DFT results

* ZnInGaO4 (space group R3m), F on O's site, on the 3a site with 1 Ga + 3 Zn neighbours at a mean 1.98 Å: hybrid DFT (HSE06) distance from the F atom to its nearest neighbour, Zn (charge +1) 2.12 Å, displacement of the F atom from the lattice site (charge +1) 0.14 Å